DFT results

DFT (PBE) gives MnFeCoNi [Pmmn] (1 + 1 superlattice) a density of states within about 0.4 eV of the Fermi level of 1.189 states/eV per atom, a spin polarisation near the Fermi level of -18.53 % and a largest spin moment on one atom of 2.821 μB.

DFT (r2SCAN) predicts that monoclinic platinum palladium telluride PtPdTe₄ [P2/m] has a density of states within about 0.4 eV of the Fermi level of 0.408 states/eV per atom.

DFT (r2SCAN) gives FeCo2CSn [P4/mmm] a density of states within about 0.4 eV of the Fermi level of 0.480 states/eV per atom, a spin polarisation near the Fermi level of -23.50 % and a largest spin moment on one atom of 1.967 μB.

DFT-LDA gives trigonal AsCd₂EuSb [P3̄m1] (2 + 2 superlattice) a density of states within about 0.4 eV of the Fermi level of 0.555 states/eV per atom, a spin polarisation near the Fermi level of 75.04 % and a largest spin moment on one atom of 6.772 μB.

DFT (PBEsol) gives trigonal BiGa₂In₂P₂Sb [P3m1] (1 + 1 superlattice) a density of states within about 0.4 eV of the Fermi level of 0.251 states/eV per atom.

DFT (PBE) gives orthorhombic Co₂Rh₂Ru₂TaTi [Pmmm] (2 + 2 superlattice) a density of states within about 0.4 eV of the Fermi level of 1.019 states/eV per atom.

DFT (PBEsol) gives trigonal Ru-Ni compound Ru₂Ni [P3̄m1] a density of states within about 0.4 eV of the Fermi level of 1.300 states/eV per atom.

DFT (PBE) gives antiperovskite CNi₃Zn (remark: doubtful) a density of states within about 0.4 eV of the Fermi level of 0.662 states/eV per atom.

DFT (PBE) gives monoclinic Mn-Fe-Co-Ni compound MnFeCoNi₂ [Pc] (2 + 2 superlattice) a density of states within about 0.4 eV of the Fermi level of 1.260 states/eV per atom, a spin polarisation near the Fermi level of -29.62 % and a largest spin moment on one atom of 3.122 μB.

DFT (PBE) predicts that NiTa2 [Fm-3m] has a density of states within about 0.4 eV of the Fermi level of 1.227 states/eV per atom.

PW91 predicts that trigonal NbS₂Se₂W [P3m1] (2 + 2 superlattice) (remark: doubtful) has a density of states within about 0.4 eV of the Fermi level of 0.380 states/eV per atom.

DFT-LDA predicts that monoclinic tantalum niobium molybdenum sulfide TaNbMo₂S₈ [Pm] (1 + 1 superlattice) has a density of states within about 0.4 eV of the Fermi level of 0.523 states/eV per atom.

DFT (r2SCAN) gives HfWC [P3m1] a density of states within about 0.4 eV of the Fermi level of 0.328 states/eV per atom.

DFT-LDA gives tetragonal Ru-Ir compound RuIr [P4/mmm] (1 + 1 superlattice) a density of states within about 0.4 eV of the Fermi level of 0.888 states/eV per atom, a Drude plasma energy (mean over directions) of 10.22 eV, a Drude plasma energy (in the basal plane) of 10.31 eV, a Drude plasma energy (along c) of 10.04 eV, a resistivity times mean free path, ρλ (mean over directions) of 3.861 10⁻¹⁶ Ω m² and a resistivity times mean free path, ρλ (in the basal plane) of 3.764 10⁻¹⁶ Ω m².

DFT-LDA gives tetragonal Ti-Fe-Ni-Sn compound Ti₂FeNiSn₂ [P4̄m2] (2 + 2 superlattice) a density of states within about 0.4 eV of the Fermi level of 0.961 states/eV per atom, a spin polarisation near the Fermi level of -29.13 % and a largest spin moment on one atom of 1.163 μB.

DFT (PBEsol) predicts that cubic Zr-Al-Sn compound Zr₆AlSn [Pm3̄] has a density of states within about 0.4 eV of the Fermi level of 1.208 states/eV per atom.

DFT (PBEsol) predicts that orthorhombic cobalt copper aluminum arsenide CoCuAlAs [Pmn2₁] has a density of states within about 0.4 eV of the Fermi level of 0.456 states/eV per atom.

DFT (PBEsol) gives Cu3RhN [Pm-3m] (remark: doubtful) a density of states within about 0.4 eV of the Fermi level of 0.661 states/eV per atom.

PBE+D3(BJ) gives orthorhombic Au-Ag-Sn compound AuAgSn₂ [Pmma] a density of states within about 0.4 eV of the Fermi level of 0.352 states/eV per atom.

DFT (PBEsol) gives monoclinic barium nickel palladium arsenide BaNiPdAs₂ [P2₁/m] (1 + 1 superlattice) a density of states within about 0.4 eV of the Fermi level of 0.658 states/eV per atom.

LDA (VWN) predicts that orthorhombic titanium zirconium silicide TiZrSi [Cmcm] has a density of states within about 0.4 eV of the Fermi level of 1.111 states/eV per atom.

rSCAN predicts that NiZnSb [F-43m] has a density of states within about 0.4 eV of the Fermi level of 0.354 states/eV per atom.

DFT-LDA gives cubic zirconium ruthenium carbide ZrRu₃C [Pm3̄m] a density of states within about 0.4 eV of the Fermi level of 0.354 states/eV per atom.

TPSS gives hexagonal tin antimonide SnSb [P6/mmm] (1 + 1 superlattice) a density of states within about 0.4 eV of the Fermi level of 0.547 states/eV per atom.